HSE06 gives Al-site Ti (Ti_Al) in w-AlN (charge -1, spin 1, about C3v symmetry, nucleus: Ti with 4 N at 2.07 to 2.22 Å, part of the defect and with the most spin) (remark: transition-metal guests' couplings missed their lab check; much of the isotropic part may be the PAW potential's error; the orbital term is left out, and may be large) a smallest-magnitude principal value of the ⁴⁷Ti hyperfine tensor of 23.8 MHz, a principal titanium-47 hyperfine parameter of intermediate magnitude of 36.9 MHz, a ⁴⁷Ti hyperfine matrix eigenvalue with the largest absolute value of 36.9 MHz and a core-polarization contribution to the ⁴⁷Ti isotropic hyperfine coupling of 45.9 MHz. HSE06 gives Ti-site Y (Y_Ti) in rutile TiO2 (charge 0, spin 1/2, about C1 symmetry, nucleus: Ti with 6 O at 1.83 to 2.11 Å, 2.11 Å from the atom with the most spin) a smallest-magnitude principal value of the ⁴⁷Ti hyperfine tensor of 2.68 MHz, a principal titanium-47 hyperfine parameter of intermediate magnitude of 3.08 MHz, a ⁴⁷Ti hyperfine matrix eigenvalue with the largest absolute value of 3.44 MHz and a core-polarization contribution to the ⁴⁷Ti isotropic hyperfine coupling of -0.96 MHz.